DFT results

Within WC, ZnMo₂O₄ (#227) (-1.5% uniaxial deformation along [110]) is found to have a density of states within about 0.4 eV of the Fermi energy of 0.508 states/eV per atom.